First-principles data

## Cu₆Pd₅Pt (space group No. 65)
r2SCAN meta-GGA results
plasma energy ħω_p: 5.24 eV
square root of the mean-square Fermi velocity: 4.37 ×10⁵ m/s
ρ·λ: 10.4 ×10⁻¹⁶ Ω m²
plasma frequency along the direction where it is lowest: 5.02 eV
maximum plasma frequency: 5.50 eV
electrical resistivity times electron mean free path (ρ·λ) for transport along the best axis: 10.0 ×10⁻¹⁶ Ω m²

## AgLa₃Pt₈ (space group No. 160)
r2SCAN meta-GGA results
plasma energy ħω_p: 3.41 eV
square root of the mean-square Fermi velocity: 3.76 ×10⁵ m/s
ρ·λ: 17.4 ×10⁻¹⁶ Ω m²
plasma frequency along the direction where it is lowest: 3.30 eV
maximum plasma frequency: 3.47 eV
electrical resistivity times electron mean free path (ρ·λ) for transport along the best axis: 16.1 ×10⁻¹⁶ Ω m²

## Cu3SbTe4 (space group I-42m)
r²SCAN+rVV10 results
plasma energy ħω_p: 2.09 eV
square root of the mean-square Fermi velocity: 4.31 ×10⁵ m/s
ρ·λ: 51.1 ×10⁻¹⁶ Ω m²
plasma frequency along the direction where it is lowest: 1.81 eV
maximum plasma frequency: 2.22 eV
electrical resistivity times electron mean free path (ρ·λ) for transport along the best axis: 45.7 ×10⁻¹⁶ Ω m²

## AgPt₃Sr₂Zn₄ (space group No. 115)
r2SCAN meta-GGA results
plasma energy ħω_p: 4.17 eV
square root of the mean-square Fermi velocity: 6.25 ×10⁵ m/s
ρ·λ: 19.1 ×10⁻¹⁶ Ω m²
plasma frequency along the direction where it is lowest: 3.32 eV
maximum plasma frequency: 4.53 eV
electrical resistivity times electron mean free path (ρ·λ) for transport along the best axis: 16.2 ×10⁻¹⁶ Ω m²